Computed values

SiO2 on the polar planes of GaN, N atom (bonded to 4 Ga at 1.90 to 2.01 Å; 5.2 Å from the defect's centre; 0.7 Å into the GaN from the interface at the N face (000-1) of GaN) at an N vacancy (charge -1; 5.9 Å into the GaN from the interface at the N face (000-1) of GaN) in a stack
functional: HSE06 ΔSCF
remark: atoms' shifts narrowly missed their lab check; one small model of the interface
ΔBE(N 1s) vs. the interior average of defect-free GaN: -0.47 eV

bare, unpassivated (0001) surface of the α polymorph of Al2O3, N atom (in C4H12NSi; bonded to 2 C and Si, and to Al of the surface) of reacted SiMe2(NMe2)2 (split into C4H12NSi (on Al and O) and C2H6N (on Al)), coverage 0.73 per nm²
functional: PBEsol ΔSCF on r2SCAN+rVV10 geometries
remark: not checked against measurements; other products may be lower
N 1s binding energy shift relative to N bonded to 2 C and one Si in gas-phase SiMe2(NMe2)2: 0.95 eV